Simulation summary

Pb$_8$AuAg (C222) by GGA-PBE (remark: doubtful: it includes the strain energy of another functional's geometry) -> ΔE$_{mix}$ vs. Ccce AuPb$_4$ and Ccce AgPb$_4$ 0.279 meV per atom